Within DD-RSH-CAM with spin-orbit coupling, tetragonal Br6 Lu1 Na1 Rb2 (No. 87) is found to have a calculated band gap of 7.4 eV.
Within hybrid DFT (HSE06), hexagonal I2 Pb1 (No. 194) is found to have a calculated band gap of 2.6 eV. Experimentally, I2 Pb1 (2H, P-3m1) has a band gap of 2.55 eV (single crystal, 4.5 K, extrapolated from n = 2, 3 exciton lines, E perpendicular to c, exciton series limit).